DFT results

SevenNet-l3i5 (machine-learned potential) gives ordered Ge0.5Si0.5O2 in No. 5 (C2 ordered phase, 12% dissimilar pairs) (remark: doubtful: the cells may differ in a second way, such as a distortion that only some of them made, so their differences needn't come from the stated change) an E − E(C2 order, 75% unlike pairs) of -13.47 meV/atom.